Calculated properties

crystal & space group & system & functional & remark & result \\
\hline
KScHf$_2$O$_6$ & Pmm2 & - & DFT (PBE) & doubtful & hole mass (harmonic mean over directions) 2.071 m_e \\
wurtzite magnesium telluride & - & +1% biaxial strain in (0001), no Poisson relaxation & DFT (PBEsol) & - & hole mass (harmonic mean over directions) 0.438 m_e \\
lithium bismuthate & R3c & - & DFT (PBEsol) & - & hole mass (harmonic mean over directions) 1.972 m_e; shear modulus (Hill average) 66.57 GPa; Young's modulus (Hill average) 162.5 GPa; elastic constant C11 177.7 GPa; elastic constant C12 47.35 GPa \\
KAg2PS4 & I-42m & - & PBEsol+D3 & - & hole mass (harmonic mean over directions) 0.432 m_e \\